Calculated properties

According to DFT-HSE06, BaNa2SiSe4 [I-42m, #121] has a calculated widest gap near the Fermi level of 3.173 eV and a calculated gap between filled and empty levels of 3.173 eV. At the WC level, the (110) surface of SrY4In5 [P4/mmm] (5.3 Å film) shows a work function of 2.89 eV. At the DFT-PBEsol level, the (010) surface of Ru-Ga-Al compound Ru3Ga2Al [Cmmm, #65] (12.7 Å thin film) shows a work function of 4.78 eV. According to r2SCAN+D3(BJ), Pd3Cu5 [Cmmm] has a density of states within about 0.4 eV of the Fermi level of 0.450 states/eV per atom. According to DFT-PBEsol, the (11-20) surface of Mo2CrCN2 [P-6m2, #187] (8.5 Å thin film) has a surface energy of 2.88 J/m². According to DFT-HSE06, the La-In-Bi compound LaIn3Bi2 [C2/c, #15] has a density of states within about 0.4 eV of the Fermi level of 0.454 states/eV per atom. According to PBEsol+DMFT, a neutral missing Ir atom (next to 6 Fe and 6 Ir) in Fe-Ir compound FeIr2 [P21/m, #11] (cell size N_atoms = 24) has a largest lasting moment of a d shell in the paramagnet of 1.617 μB and a largest instantaneous moment of a d shell of 2.325 μB. According to DFT-HSE06, the (11-20) surface of GeSi8C [R3m, #160] (3.7 Å thin film) has a calculated band gap of 1.06 eV.